Si36F8O68 model of FSG (SiOF) containing 7 atom % F, reaction Si-O + H2 → Si-H + H-O of one molecule with one Si-O bond, mean from a sample of 3 typical bonds / PBE0-D3(BJ) on r²SCAN+rVV10 geometries (remark: the same calculation in r2SCAN+rVV10 missed its lab check on reaction energies; the glass is a bond-switching model) / reaction energy (from the free gas and the empty glass, negative if favourable): 1.12 eV